| formula | symmetry | method | computed energy gap [eV] | lab value |
|---|---|---|---|---|
| double perovskite Cs₂TlAgBr₆ | - | r2SCAN+rVV10 | 0.00 | band gap = 0.95 eV (double perovskite, direct, parity-forbidden transition) |
| CaMnOS | Cmc2₁, orthorhombic | HSE06 | 3.74 | - |
| CsZnInCl₄ | P2₁/m, monoclinic | r2SCAN+rVV10 | 3.15 | - |
| CaAgAu2Al2 | P-3m1 | r²SCAN | 0.00 | - |
| FeNiP₄ | P2/m, monoclinic | HSE06 | 0.00 | - |
| NaTlMgCl6 | P-31c | r2SCAN+rVV10 | 2.88 | - |
| CaYCuTe2Se | Cmcm | HSE06 | 1.17 | - |
| Mg2ScNbO6 | R3 | HSE06 | 5.40 | - |
| K₂AsHF₆ | P1, triclinic | r²SCAN | 5.45 | - |
| ZrGaSn | Cmcm, orthorhombic | r²SCAN | 0.00 | - |
| RaLuSi₄N₇ | P6₃mc, hexagonal | HSE06 | 4.31 | - |
| clinopyroxene calcium magnesium disilicate | - | GW (G0W0@r2SCAN) | 8.52 | - |
| K₇Fe₄Te₈ | Cc, monoclinic | r2SCAN+rVV10 | 0.73 | - |
| Rb2CaBe2Se4 | C2/m | HSE06 | 3.31 | - |
| MgAu4Zn5 | C2/m | r²SCAN | 0.00 | - |
| K₃LiPtO₄ | C2/c, monoclinic | HSE06 | 1.53 | - |
| Zr₂NbRu₅B₂ | P4/mbm, tetragonal | r²SCAN | 0.00 | - |
| FrLi₂I₃ | P4̄m2, tetragonal | r2SCAN+rVV10 | 4.48 | - |
| Ba6AsS2I3 | C2/m | HSE06 | 0.00 | - |
| NiCrTe₂ | P2₁/c, monoclinic | HSE06 | 0.00 | - |
| KNa₃(SeO₃)₂ | P3̄, trigonal | r²SCAN | 4.60 | - |
| Ba2CrUO6 | Fm-3m | HSE06 | 3.80 | - |
| Na3SnSi3O9F | C2/m | HSE06 | 5.98 | - |
| Rb₂PuS₃ | C2/m, monoclinic | HSE06 | 1.61 | - |
| Cs₂ZrCl₈ | C2/m, monoclinic | HSE06 | 4.11 | - |
| Ga-1212 Sr₂EuCu₂GaO₇ | - | HSE06 | 2.57 | - |
| Tl₂PdBrCl₃ | Amm2, orthorhombic | r2SCAN+rVV10 | 0.84 | - |
| Ba₂InSe₄ | P2₁/m, monoclinic | r2SCAN+rVV10 | 0.00 | - |
| V₆CrMn₂ | C2/m, monoclinic | r²SCAN | 0.00 | - |
| MoFe₂ZnN | P4/mmm, tetragonal | r²SCAN | 0.00 | - |
| K₆O₂IBr | P4/mmm, tetragonal | HSE06 | 2.28 | - |
| Ba₆Sn₂Ge | P6̄2m, hexagonal | HSE06 | 0.00 | - |